First-principles data

With GGA-PBEsol, we obtain for a (1 0 0)-oriented surface of Ir2BaBAs [I4mm] (9.9 Å thick film) a surface energy of 1.39 J/m².

With vdW-DF-cx, we obtain for substitutional copper on the gold site in AuTi4C2As [P-6m2] (substitution level 1/4) a density of states within about 0.4 eV of the Fermi level of 0.661 states/eV per atom.

With PBEsol+SOC, we obtain for WNi12Zn3 intermetallic [P4/mmm] a density of states within about 0.4 eV of the Fermi level of 1.010 states/eV per atom, a largest spin moment on one atom of 0.396 μB and a largest orbital moment on one atom, in size of 0.037 μB.

With WC, we obtain for a freestanding sheet of Al6Te5Se (remark: doubtful: it includes the strain energy of another functional's geometry) an energy of mixing from AlTe and AlSe as such sheets of 3.585 meV/atom.